Calculated properties

## sodium aluminate (space group Pna2_1), temp. 300 K
DFT (r2SCAN) results
cubic forces at classical thermal displacements percent of harmonic: 16
four phonon percent of heat carrying phonons scattering: 8
tunnelling percent of conductivity: 6

## bronze-phase titanium dioxide, temp. 600 K
DFT (r2SCAN) results
cubic forces at classical thermal displacements percent of harmonic: 21
four phonon percent of heat carrying phonons scattering: 13
tunnelling percent of conductivity: 25

## CuMgO2 (space group Cmme), temp. 600 K
DFT (r2SCAN) results
cubic forces at classical thermal displacements percent of harmonic: 24
four phonon percent of heat carrying phonons scattering: 16
tunnelling percent of conductivity: 7

## half-Heusler TaCoSn, temp. 300 K
DFT (r2SCAN) results
cubic forces at classical thermal displacements percent of harmonic: 11
four phonon percent of heat carrying phonons scattering: 3
tunnelling percent of conductivity: 0.00

## Bi2TeO6 (space group P2_1/c), temp. 600 K
DFT (r2SCAN) results
cubic forces at classical thermal displacements percent of harmonic: 19
four phonon percent of heat carrying phonons scattering: 17
tunnelling percent of conductivity: 22

## NaGeNbO5 (space group P2_1/c), temp. 300 K
DFT (r2SCAN) results
cubic forces at classical thermal displacements percent of harmonic: 15
four phonon percent of heat carrying phonons scattering: 11
tunnelling percent of conductivity: 27

## Ba3Al10GeO20 (space group C2/m), temp. 300 K
DFT (r2SCAN) results
cubic forces at classical thermal displacements percent of harmonic: 14
four phonon percent of heat carrying phonons scattering: 9
tunnelling percent of conductivity: 12

## CuMgP2O7 (space group P-1), temp. 300 K
DFT (r2SCAN) results
cubic forces at classical thermal displacements percent of harmonic: 13
four phonon percent of heat carrying phonons scattering: 15
tunnelling percent of conductivity: 10

## RbCuO2 (space group Cmcm), temp. 300 K
DFT (r2SCAN) results
cubic forces at classical thermal displacements percent of harmonic: 17
four phonon percent of heat carrying phonons scattering: 18
tunnelling percent of conductivity: 5

## MnFeTi2O6 (space group P1), temp. 600 K
r²SCAN+U results
cubic forces at classical thermal displacements percent of harmonic: 22
four phonon percent of heat carrying phonons scattering: 11
tunnelling percent of conductivity: 21

## CaLaPS (space group R3m), temp. 600 K
r²SCAN+rVV10 results
cubic forces at classical thermal displacements percent of harmonic: 23
four phonon percent of heat carrying phonons scattering: 12
tunnelling percent of conductivity: 4

## SrGaSbO (space group P6_3mc), temp. 300 K
DFT (r2SCAN) results
cubic forces at classical thermal displacements percent of harmonic: 20
four phonon percent of heat carrying phonons scattering: 9
tunnelling percent of conductivity: 1

## RbYTe2 (space group P63/mmc), at 300 K
r²SCAN+rVV10 results
cubic forces at classical thermal displacements percent of harmonic: 21
four phonon percent of heat carrying phonons scattering: 10
tunnelling percent of conductivity: 3

## SrRu3O9 (space group P2_1/m), temp. 300 K
DFT (r2SCAN) results
cubic forces at classical thermal displacements percent of harmonic: 17
four phonon percent of heat carrying phonons scattering: 5
tunnelling percent of conductivity: 9

## orthorhombic-I zirconia, temp. 600 K
DFT (r2SCAN) results
cubic forces at classical thermal displacements percent of harmonic: 17
four phonon percent of heat carrying phonons scattering: 8
tunnelling percent of conductivity: 20

## Y2MnPdO6 (space group P2_1/c), temp. 600 K
r²SCAN+U results
cubic forces at classical thermal displacements percent of harmonic: 23
four phonon percent of heat carrying phonons scattering: 13
tunnelling percent of conductivity: 25

## Ca2RhSbO6 (space group P21/c), at 600 K
DFT (r2SCAN) results
cubic forces at classical thermal displacements percent of harmonic: 22
four phonon percent of heat carrying phonons scattering: 18
tunnelling percent of conductivity: 22

## RbCuGaF6 (space group C2), at 300 K
DFT (r2SCAN) results
cubic forces at classical thermal displacements percent of harmonic: 21
four phonon percent of heat carrying phonons scattering: 16
tunnelling percent of conductivity: 21

## Rb3InS3 (space group C2/m), temp. 300 K
r²SCAN+rVV10 results
cubic forces at classical thermal displacements percent of harmonic: 23
four phonon percent of heat carrying phonons scattering: 13
tunnelling percent of conductivity: 22

## Li2GaAlSe4 (space group I-4), temp. 300 K
DFT (r2SCAN) results
cubic forces at classical thermal displacements percent of harmonic: 20
four phonon percent of heat carrying phonons scattering: 12
tunnelling percent of conductivity: 1

## Nb4SiTe4 (space group Pbam), temp. 300 K
r²SCAN+rVV10 results
cubic forces at classical thermal displacements percent of harmonic: 15
four phonon percent of heat carrying phonons scattering: 4
tunnelling percent of conductivity: 1

## WMo3Te2S6 (space group P-6m2), temp. 300 K
r²SCAN+rVV10 results
cubic forces at classical thermal displacements percent of harmonic: 12
four phonon percent of heat carrying phonons scattering: 3
tunnelling percent of conductivity: 0.00

## Ba2UO2(PO4)2 (space group P-1), temp. 300 K
DFT (r2SCAN) results
cubic forces at classical thermal displacements percent of harmonic: 14
four phonon percent of heat carrying phonons scattering: 17
tunnelling percent of conductivity: 23

## monoclinic lithium metatitanate, temp. 300 K
DFT (r2SCAN) results
cubic forces at classical thermal displacements percent of harmonic: 15
four phonon percent of heat carrying phonons scattering: 22

## BiRhO3 (space group R3c), at 300 K
DFT (r2SCAN) results
cubic forces at classical thermal displacements percent of harmonic: 16
four phonon percent of heat carrying phonons scattering: 5
tunnelling percent of conductivity: 3

## Li6Sr3Nb2O11 (space group Pmma), at 300 K
DFT (r2SCAN) results
cubic forces at classical thermal displacements percent of harmonic: 18
four phonon percent of heat carrying phonons scattering: 7
tunnelling percent of conductivity: 27

## Ag2Ga2Te3S (space group C2), temp. 300 K
r²SCAN+rVV10 results
cubic forces at classical thermal displacements percent of harmonic: 23
four phonon percent of heat carrying phonons scattering: 28
tunnelling percent of conductivity: 13

## Ba2HOAt (space group C2/m), at 300 K
r²SCAN+rVV10 results
cubic forces at classical thermal displacements percent of harmonic: 20
four phonon percent of heat carrying phonons scattering: 12
tunnelling percent of conductivity: 6

## Ca6MnN5 (space group P6_3/mcm), temp. 300 K
DFT (r2SCAN) results
cubic forces at classical thermal displacements percent of harmonic: 16
four phonon percent of heat carrying phonons scattering: 9
tunnelling percent of conductivity: 9

## Al2CTe (space group I-42d), temp. 600 K
DFT (r2SCAN) results
cubic forces at classical thermal displacements percent of harmonic: 22
four phonon percent of heat carrying phonons scattering: 7
tunnelling percent of conductivity: 3

## Tl2HfSe3 (space group P21/m), at 300 K
r²SCAN+rVV10 results
cubic forces at classical thermal displacements percent of harmonic: 22
four phonon percent of heat carrying phonons scattering: 13
tunnelling percent of conductivity: 16

## Sr3In2As4 (space group Pnnm), temp. 300 K
r²SCAN+rVV10 results
cubic forces at classical thermal displacements percent of harmonic: 20
four phonon percent of heat carrying phonons scattering: 8
tunnelling percent of conductivity: 7